A nearest-neighbor N_O–Ga_In pair in bixbyite diindium trioxide (charge +2, spin 1/2, on the In site with 6 O at a mean 2.19 Å, about C1 symmetry, nucleus: N with 1 O at 1.36 Å, 1 Ga at 1.92 Å and 1 In at 2.54 Å, part of the defect and with the most spin) was studied in r2SCAN on HSE06 geometries (remark: in a test radical the isotropic part was over 25% off the all-electron value), where its ¹⁴N isotropic hyperfine coupling constant equals 53.0 MHz and its nitrogen-14 anisotropic hyperfine parameter (A∥ − a)/2 equals 36.1 MHz.
SiI2CH3 adsorbed on Sc/Si-terminated ScSi(010) (axes c < a < b) was studied in optB88-vdW//rev-vdW-DF2 (remark: the same calculation in rev-vdW-DF2 missed its lab check; some starts fell apart, so it may be short-lived), where its formation energy referenced to gas-phase CH4, SiH4, HI and H2 equals -3.85 eV.
the gas-phase reaction between SiHCl3 and GeH2 yielding the insertion product GeH3SiCl3 was studied in transition-state theory with Eckart tunneling on CCSD(T)//ωB97X-D3(BJ) (remark: the same calculation in ωB97M-V missed its lab check on rates; a lower saddle may exist; overstated, as the saddle lies below the reactants; may be far slower at low pressure; its basis overbinds saddles with such heavy atoms, so the barrier is probably too low), where its log10 of the bimolecular rate constant in cm³/(molecule·s) at 100 °C (high-pressure limit) equals -12.7, its log10 of the bimolecular rate constant in cm³/(molecule·s) at 200 °C (high-pressure limit) equals -12.9, its log10 of the bimolecular rate constant in cm³/(molecule·s) at 300 °C (high-pressure limit) equals -13.0 and its log10 of the bimolecular rate constant in cm³/(molecule·s) at 400 °C (high-pressure limit) equals -13.1.
Within r2SCAN, a nearest-neighbor Sn_Si–Ga_Si pair in low quartz (silicon(IV) oxide) (in its lowest form at each charge) (remark: not checked against measurements) is found to have a relaxation volume of the defect with charge 0 of 17.2 Å³.